Calculated properties

| compound | case | method | remark | result |
|---|---|---|---|---|
| amorphous Ga-Zn-O with Ga:Zn = 2:1 | Ga atom (bonded to 5 O; 3.81 Å from the defect) at interstitial H (charge -1; as a hydroxyl; nearest metals Ga at 2.5 Å, Zn at 2.5 Å, Ga at 2.5 Å, Ga at 2.7 Å and Ga at 2.8 Å) | LAK on r²SCAN geometries | such values missed their lab check; a learned potential made the glass; metals trap two of the electrons; the sign means little, as η is near 1 | quadrupole coupling C_Q of ⁷¹Ga 18.2 MHz |
| amorphous Ga-Zn-O with Ga:Zn = 5:1 | Ga atom (bonded to 5 O; 3.57 Å from the defect) at an O vacancy (charge +2; the missing O was bonded to 3 Ga; nearest metals Ga at 1.8 Å, Ga at 1.9 Å, Ga at 2.6 Å, Ga at 3.2 Å and Ga at 3.3 Å) | LAK on r²SCAN geometries | such values missed their lab check; a learned potential made the glass; includes a lasting rearrangement of the glass | quadrupole coupling C_Q of ⁷¹Ga 14.7 MHz |
| amorphous InGaZnO_x (In/Ga/Zn molar ratio 1/4/1) | Ga atom (bonded to 5 O and 1 H; to 6 O without the defect; 2.11 Å from the defect) at an O vacancy holding one H (charge +1; as H on metal; the missing O was bonded to 1 In and 3 Ga; nearest metals Ga at 1.9 Å, Ga at 2.1 Å, Ga at 2.5 Å, In at 2.5 Å and Ga at 3.2 Å) | LAK on r²SCAN geometries | such values missed their lab check; a learned potential made the glass | quadrupole coupling C_Q of ⁷¹Ga -15.2 MHz |
| amorphous In-Ga oxide (In:Ga = 1:5) | Ga atom (neighbours O at 1.84, 1.85, 1.90 and 2.28 Å; H at 1.59 Å; nearest metal Ga at 2.99 Å; 1.59 Å from the defect) at an O vacancy holding one H (charge +1; as H on metal; the missing O was bonded to 3 Ga; nearest metals Ga at 1.8 Å, Ga at 2.0 Å, Ga at 2.1 Å, Ga at 3.1 Å and Ga at 3.6 Å) | DFT (r2SCAN) | such values missed their lab check; a learned potential made the glass | quadrupole coupling C_Q of ⁷¹Ga 7.3 MHz; field-gradient asymmetry η 0.82 |
| amorphous In-Ga-O with In:Ga = 1:1 | Ga atom (bonded to 5 O; to 6 O without the defect; 2.24 Å from the defect) at an O vacancy with one H 3.2 Å away (charge -1; as H on metal; the missing O was bonded to 1 In and 2 Ga; the metals nearest to the vacant site are In at 1.7 Å, Ga at 1.7 Å, Ga at 2.2 Å, Ga at 2.6 Å and Ga at 3.5 Å) | DFT (r2SCAN) | such values missed their lab check; a learned potential made the glass; metals trap two of the electrons, and in HSE06 such forms are almost never as stable as charge +1; includes a lasting rearrangement of the glass | quadrupole coupling C_Q of ⁷¹Ga -20.3 MHz; field-gradient asymmetry η 0.46 |
| amorphous In-Ga oxide (In:Ga = 2:1) | Ga atom (bonded to 4 O at 1.80 to 1.92 Å), defect-free, quenched sample 7 | HSE06 on r²SCAN geometries | such values missed their lab check; a learned potential made the glass | quadrupole coupling C_Q of ⁷¹Ga -14.7 MHz |
| amorphous Ga-Zn-O with Ga:Zn = 1:1 | Ga atom (bonded to 4 O; 3.29 Å from the defect) at interstitial H (charge -1; as H on metal; nearest metals Zn at 1.6 Å, Zn at 2.2 Å, Zn at 2.4 Å, Zn at 2.8 Å and Ga at 2.8 Å) | LAK on r²SCAN geometries | such values missed their lab check; a learned potential made the glass; usually not the lowest form at this charge; includes a lasting rearrangement of the glass | quadrupole coupling C_Q of ⁷¹Ga -17.0 MHz |
| amorphous In-Ga-O with In:Ga = 1:2 | Ga atom (bonded to 5 O; 3.26 Å from the defect) at an O vacancy holding one H (charge +1; as H on metal; the missing O was bonded to 1 In and 2 Ga; nearest metals Ga at 1.8 Å, Ga at 1.9 Å, In at 2.1 Å, Ga at 3.0 Å and Ga at 3.3 Å) | DFT (r2SCAN) | such values missed their lab check; a learned potential made the glass | quadrupole coupling C_Q of ⁷¹Ga 11.5 MHz; field-gradient asymmetry η 0.64 |
| amorphous Ga2O3 | Ga atom (bonded to 5 O at 1.86 to 2.10 Å), defect-free, quenched sample 6 | DFT (r2SCAN) | such values missed their lab check; a learned potential made the glass | quadrupole coupling C_Q of ⁷¹Ga -17.3 MHz; field-gradient asymmetry η 0.77 |
| amorphous InGaZnO_x (In/Ga/Zn molar ratio 3/2/1) | Ga atom (bonded to 5 O; 3.26 Å from the defect) at an O vacancy with one H 6.8 Å away (charge +1; as H on metal; the missing O was bonded to 2 In, 1 Ga and 1 Zn; the metals nearest to the vacant site are Zn at 1.9 Å, In at 1.9 Å, Ga at 2.3 Å, In at 2.5 Å and In at 3.4 Å) | LAK on r²SCAN geometries | such values missed their lab check; a learned potential made the glass; includes a lasting rearrangement of the glass | quadrupole coupling C_Q of ⁷¹Ga 10.0 MHz |
| amorphous In-Ga-Zn oxide (In:Ga:Zn = 2:3:1) | Ga atom (bonded to 4 O; 3.93 Å from the defect) at an O vacancy holding one H (charge -1; as H on metal; the missing O was bonded to 2 In and 2 Ga; nearest metals In at 1.6 Å, In at 2.1 Å, Ga at 2.2 Å, Ga at 2.3 Å and Zn at 3.4 Å) | LAK on r²SCAN geometries | such values missed their lab check; a learned potential made the glass; metals trap two of the electrons, and in HSE06 such forms are almost never as stable as charge +1 | quadrupole coupling C_Q of ⁷¹Ga 21.0 MHz |
| amorphous Ga-Zn oxide (Ga:Zn = 1:2) | Ga atom (bonded to 5 O at 1.86 to 2.05 Å), defect-free, quenched sample 5 | DFT (r2SCAN) | such values missed their lab check; a learned potential made the glass | quadrupole coupling C_Q of ⁷¹Ga 13.0 MHz; field-gradient asymmetry η 0.38 |
| amorphous In-Ga-O with In:Ga = 3:1 | Ga atom (bonded to 4 O; 3.94 Å from the defect) at an O vacancy (charge 0; the missing O was bonded to 2 In and 2 Ga; nearest metals Ga at 1.7 Å, In at 2.3 Å, Ga at 2.4 Å, In at 2.5 Å and Ga at 3.5 Å) | LAK on r²SCAN geometries | such values missed their lab check; a learned potential made the glass; the structure isn't a minimum in HSE06; it may ionize in a larger cell | quadrupole coupling C_Q of ⁷¹Ga 22.5 MHz |
| low-density non-crystalline InGaZnO$_4$ (mass density 5.53 g/cm³) | Ga atom (bonded to 5 O; to 4 O without the defect; 3.55 Å from the defect) at an O vacancy holding one H (charge -1; as H on metal; the missing O was bonded to 3 In and 1 Zn; nearest metals Zn at 2.1 Å, In at 2.3 Å, In at 2.5 Å, In at 2.5 Å and In at 2.8 Å) | HSE06 on r²SCAN geometries | such values missed their lab check; a learned potential made the glass; it may ionize in a larger cell; metals trap two of the electrons, and in HSE06 such forms are almost never as stable as charge +1 | quadrupole coupling C_Q of ⁷¹Ga -5.5 MHz |
| amorphous InGaZnO_x (In/Ga/Zn molar ratio 1/3/2) | Ga atom (bonded to 4 O; 2.64 Å from the defect) at an O vacancy (charge +2; the missing O was bonded to 2 Ga and 1 Zn; nearest metals Ga at 1.9 Å, Zn at 2.1 Å, Ga at 2.6 Å, Ga at 3.2 Å and Zn at 3.3 Å) | HSE06 on r²SCAN geometries | such values missed their lab check; a learned potential made the glass | quadrupole coupling C_Q of ⁷¹Ga -15.4 MHz |